Simulation summary

β-Si3N4 [P63/m], P on N's site, charge 0, on the N site with 3 Si at 1.73 to 1.74 Å, atom: N with 3 Si at 1.75 Å, 4.8 Å from the defect; PBEsol ΔSCF on r²SCAN geometries (remark: such values missed their lab check); N 1s core-level shift relative to the same site in the perfect crystal 0.19 eV; N 1s core-level binding energy shift relative to the average over N sites in the perfect crystal 0.28 eV
OH-terminated α-cristobalite SiO₂(101) bearing 4.9 single Si–OH groups per square nanometer, N atom (in C2H8NSi; bonded to 2 C and Si; accepting an H bond from O) of the adsorbed product of the step O-SiH(NMe2)2* → O-SiH2(NMe2)* + MeN=CH2 (earlier: SiH(NMe2)3 binds at O-H and loses NMe2 as HNMe2), coverage 0.61 × 10¹⁴ cm⁻²; r²SCAN ΔSCF on r²SCAN+rVV10 geometries (remark: not checked against measurements; the product may have lower forms); shift in nitrogen 1s binding energy from that of nitrogen bonded to 2 C and Si in tris(dimethylamino)silane vapour 1.06 eV; initial-state shift ΔE_init(N 1s) relative to N bonded to 2 C and Si in a free SiH(NMe2)3 molecule 1.62 eV; final-state (screening) part of the N 1s shift (relative to N bonded to 2 C and Si in gaseous SiH(NMe2)3) -0.56 eV
wurtzite aluminum nitride [P6₃mc], V_N–Ga_Al, charge +1, atom: N with 3 Al at 1.88 to 1.90 Å and 1 Ga at 1.96 Å, 2.0 Å from the defect; HSE06 ΔSCF on r²SCAN geometries (remark: such values missed their lab check); N 1s BE shift vs. pristine crystal 0.46 eV
amorphous Al2O3 with 7.2 F per nm², N atom (bonded to 2 C and Si, and to Al of the surface) of intact adsorbed SiMe3(NMe2), coverage 0.90 per nm²; PBEsol ΔSCF on r²SCAN+rVV10 geometries (remark: not checked against measurements; one small patch, and a learned potential made the glass; the surface is metastable, as it has a lower form; a bond of the surface opens); N 1s binding energy shift vs. N bound to 2 C and Si in gas-phase DMATMS 2.32 eV
a-InGaZnO₄ functionalized with OH at 6.9 groups/nm², N atom (bonded to 2 C and Si) of intact adsorbed SiH(NMe2)3, coverage 0.86 × 10¹⁴ cm⁻²; HSE06 ΔSCF on r²SCAN+rVV10 geometries (remark: not checked against measurements; one small patch, and a learned potential made the glass; the surface is metastable, as it has a lower form; at best metastable, as a reacted form is lower); shift in nitrogen 1s binding energy from that of nitrogen bonded to 2 C and Si in tris(dimethylamino)silane vapour -1.01 eV
pristine p(2×2)-reconstructed Si(100) with buckled dimers, N atom (bonded to 3 Si, and to Si of the surface) of intact adsorbed trisilylamine, coverage 0.85 × 10¹⁴ cm⁻²; r²SCAN ΔSCF on r²SCAN+rVV10 geometries (remark: not checked against measurements; at best metastable, as a reacted form is lower); shift in N 1s core ionisation energy relative to nitrogen attached to 3 Si in SiH₃(NSi₂H₆) gas 0.33 eV; initial-state contribution to the N 1s core-level shift relative to N bonded to 3 Si in gas-phase SiH₃(NSi₂H₆) 2.58 eV; screening contribution to the N 1s binding energy shift with respect to N bound to 3 Si atoms in gaseous SiH₃(NSi₂H₆) -2.25 eV
baddeleyite (zirconium dioxide), Si_Zr–N_O, charge +3, on the O site with 3 Zr at 2.05 to 2.16 Å, atom: N with 2 O at 1.41 to 1.45 Å, 1 Si at 1.82 Å and 1 Zr at 2.57 Å, part of the defect; HSE06 ΔSCF on r²SCAN geometries (remark: such values missed their lab check); N 1s XPS chemical shift vs. N on the O site (q = -1) 6.75 eV
a-HfO₂ functionalized with OH at 6.7 groups/nm², N atom (bonded to 3 C; one of 2 alike) of intact adsorbed 1,3-dimethylimidazol-2-ylidene, coverage 0.84 × 10¹⁴ cm⁻²; HSE06 ΔSCF on r²SCAN+rVV10 geometries (remark: not checked against measurements; one small patch, and a learned potential made the glass); core-level N 1s binding-energy shift (relative to N bonded to 3 C in gaseous IMe) -0.09 eV